DFT results

Calculations on the (0001) Al3GeTe2 surface (P3m1) with DFT (r2SCAN) yield a surface energy γ of 0.04 J m-2.
Calculations on La3Y2Ge3 (P6_3/mcm) with DFT (r2SCAN) (remark: the magnetic order is undecided) yield a total magnetic moment per atom of 0.31 μ_B/atom.
With hybrid DFT (HSE06), we obtain for K2BiInS4 (P2/c) a computed VBM–CBM gap of 2.70 eV.
Calculations on the (10-10) La3Ga3Al2HfO14 surface (P321) (against: SiC) with band alignment (HSE06, as a correction to r2SCAN) yield an electron barrier height Φe from cubic SiC calculated with HSE06 of 2.90 eV, a HSE06 valence band offset (hole barrier) from cubic SiC of 0.86 eV and a lowest charge-carrier barrier from cubic-phase SiC with the HSE06 hybrid functional of 0.86 eV.
With hybrid DFT (HSE06), we obtain for KNaCa3Co8Ge8 (I4mm) a computed VBM–CBM gap of 0.00 eV.
With DFT (r2SCAN), we obtain for the (100) L12 Pd3Ag surface a surface energy γ of 1.59 J m-2.
Calculations on CaCu2O4 (P4/mnc) with DFT (r2SCAN) yield a bulk elastic modulus of 77 GPa.
With DFT (r2SCAN), we obtain for LiCoGe2 (Fm-3m) a crystal density of 6.93 g/cm^3, an E_compound − E_competing phases of 165 meV/atom, a crystal binding energy relative to isolated atoms of 3.55 eV atom⁻¹ and a total DOS at the Fermi energy of 0.37 per eV per atom.